crystal	symmetry	method	computed E$_{g}$ [eV]
Rb$_{2}$PtC$_{4}$N$_{4}$	#74	DD-r2SCANH with spin-orbit coupling	4.8
VBiSr$_{2}$O$_{6}$	#36	DFT-HSE06	4.2
LaSb3S6	P21/m	DD-r2SCANH with spin-orbit coupling	1.8
Sr$_{3}$B$_{2}$O$_{6}$	#58	DFT-r2SCAN	4.2